* SiO2 on Si(001) (model 2), Si atom (bonded to 2 O at 1.59 to 1.61 Å, 1 F at 1.61 Å and 1 Si at 2.38 Å; bonded to the added F; 0.6 Å into the Si from the interface) at a regular Si-Si bond with added 2 F (charge 0; 1.1 Å into the Si from the interface) in a stack: HSE06 ΔSCF (remark: atoms' shifts narrowly missed their lab check; one small model of the interface; the frozen core made Si's shifts 12% too large in test molecules) Si 2p chemical shift relative to the same atom in the absence of the defect 0.98 eV